Calculated properties

Task: estimate the r²SCAN result for a Sc dopant on a Hf site in D023 hafnium trialuminide (1/10 substitution).
Answer: lattice constant a 3.979 Å, lattice constant c 17.07 Å, mean distance from the doped site to its 12 nearest neighbours 2.887 Å and change in volume per atom 0.239 %

Task: estimate the PBEsol result for tetragonal Pt₂AgZn [P4/mmm].
Answer: calculated band gap 0.00 eV

Q: What does PET-OMAD-S (machine-learned potential) give for an I dopant on a Te site (site 4 of 5) in trigonal HfPt₂SeTe₅ [P3m1] (1/20 substitution) (remark: doubtful: it includes the strain energy of another functional's geometry)?
A: The substitution energy is 0.28 eV.

Task: estimate the PBEsol result for a neutral W vacancy in hexagonal tungsten monocarbide (36-site supercell).
Answer: mean outward shift of the defect site's first shell of neighbours 0.096 Å and largest shift of a host atom 0.110 Å

Task: estimate the PBE result for an Ag dopant on a Pt site (next to 2 Ge, 4 Pt and 4 Si) in monoclinic Pt₄GeSi₃ [P2₁/m] (6.25% Ag doping).
Answer: density of states within about 0.4 eV of the Fermi level 0.281 states/eV per atom

Q: What does PBEsol give for a neutral Nb vacancy (next to 6 P) in TaNb3AsP3 [Pmm2] (32-atom cell, from the pure elements)?
A: The formation energy is 4.91 eV.

Q: What does HSE06@PBE give for a 2D form of monoclinic WMoSe₃Te [C2/m] (1-layer slab) (remark: doubtful)?
A: The electron affinity is 3.54 eV.

Q: What does LDA give for a 2D form of rhombohedral InGaSe₂ [R3m] (2-layer-thick film) (remark: doubtful)?
A: The ionization potential is 5.88 eV.

Task: estimate the HSE06@PBE result for monoclinic antimony(III) phosphate [P2₁/m].
Answer: calculated smallest direct gap 5.875 eV

Q: What does rev-vdW-DF2 give for Mn2P2As3Br2Cl [Cm]?
A: The density of states within about 0.4 eV of the Fermi level is 0.250 states/eV per atom, the spin polarisation near the Fermi level is 14.67 %, the largest spin moment on one atom is 3.982 μB and the energy of mixing from Mn2P2As3Cl3 and Mn2P2As3Br3 in the P31m structure is 0.525 meV/atom.

Task: estimate the PBEsol result for Hf3SiO8 [Immm].
Answer: volume 11.3 Å³ per atom

Q: What does PBEsol+D3(BJ) give for the (110) surface of tetragonal GeS2 [I-42d] (11.8 Å film)?
A: The calculated band gap is 2.04 eV.
Experimentally, bulk GeS2 (phase not stated) has a band gap of 3.4 eV.

Q: What does r²SCAN give for trigonal K₂PtSi₂ [P-3m1]?
A: The lattice constant a is 5.702 Å, the lattice constant c is 6.607 Å, the density is 2.941 g/cm³, the mean distance to the nearest neighbour is 2.647 Å and the shortest distance between two atoms is 2.093 Å.

Q: What does LDA give for the (10-10) surface of trigonal TiMoN₂ [P-3m1] (9.7 Å slab)?
A: The mean distance to the nearest neighbour is 2.066 Å, the distance between the film's outermost nuclei is 8.533 Å and the shortest distance between two atoms is 1.961 Å.

Task: estimate the rev-vdW-DF2 result for a 2D form of monoclinic Pt₂SSe₃ [Pm] (2-layer-thick film).
Answer: mean distance to the nearest neighbour 2.470 Å, height between the outermost atoms 7.861 Å and mean spacing of the layers 5.139 Å

Task: estimate the LAK result for a 2D form of ScGeBiTe₄.
Answer: calculated widest gap near the Fermi level 0.991 eV and calculated gap between filled and empty levels 0.991 eV

Task: estimate the r²SCAN+rVV10 result for the (010) surface of orthorhombic Mg₂ZnO₃ [Immm] (4.3 Å slab).
Answer: electron affinity 2.27 eV

Q: What does MS2 give for a neutral Sc vacancy in half-Heusler ScPtSb (24-atom supercell, elemental reference states) (remark: doubtful: it includes the strain energy of another functional's geometry)?
A: The formation energy is 4.19 eV.

Q: What does PBE give for Cl substituting for S (site 3 of 3) in a sheet of Hf3TaS3Se5 (16.7% Cl)?
A: The work function is 4.85 eV.

Task: estimate the WC result for a (001)-oriented slab of rhodium monogermanide (ca. 10 Å thick).
Answer: calculated band gap 0.00 eV

Q: What does PET-MAD-S 1.6 (machine-learned potential) give for a neutral Hf vacancy in rhombohedral HfTi₃N₄ [R-3m] (32-atom supercell, elemental reference states)?
A: The formation energy is 2.17 eV.

Q: What does PBE give for the (11-20) surface of RuNiSi4 [R-3m] (3.9 Å film)?
A: The work function is 4.63 eV.

Task: estimate the PET-OMAD-S (machine-learned potential) result for orthorhombic WMoO₄ [Cmmm].
Answer: lowest optical phonon at the zone centre (negative if imaginary) 129.2 cm⁻¹

Q: What does HSE06 give for the (100) surface of tetragonal SnSi₂Ge₃ [I-4m2] (H-terminated 4.1 Å slab)?
A: The electron affinity is 2.91 eV.

Q: What does PBEsol give for cubic Cs₄SnPb₃Cl₁₂ [Im-3m]?
A: The volume is 34.9 Å³ per atom.

Q: What does RPBE give for a Nb dopant on a Zr site in rhombohedral ZrTiN₂ [R-3m] (1/7 substitution)?
A: The density of states within about 0.4 eV of the Fermi level is 0.386 states/eV per atom.

Q: What does SevenNet-l3i5 (machine-learned potential) give for a 2D form of monoclinic TaWTe₄ [Cm] (1-layer slab) (remark: doubtful: it includes the strain energy of another functional's geometry)?
A: The formation energy is -0.21 eV per atom.

Q: What does WC give for the (111) surface of gold (21.2 Å slab)?
A: The work function is 5.30 eV.
Measurements on it find a work function of 5.33 eV (single crystal, (111) face, recommended from several methods).

Q: What does WC give for a neutral Hf vacancy in hexagonal HfSiC₂ [P6₃mc] (32-atom supercell, elemental reference states)?
A: The formation energy is 7.55 eV.

Task: estimate the LDA result for the (110) surface of tetragonal ZrTi₄N₅ [I4/mmm] (6.4 Å slab).
Answer: mean distance to the nearest neighbour 2.037 Å, distance between the film's outermost nuclei 4.594 Å and shortest distance between two atoms 1.952 Å

Q: What does PBEsol give for the (10-10) surface of delafossite CuRhO₂ (3.6 Å slab)?
A: The work function is 5.48 eV.

Q: What does rev-vdW-DF2 give for Bi substituting for Sn (next to 3 S and 3 Se) in TiSn2S3Se3 [P3m1] (25% Bi)?
A: The density of states within about 0.4 eV of the Fermi level is 0.276 states/eV per atom.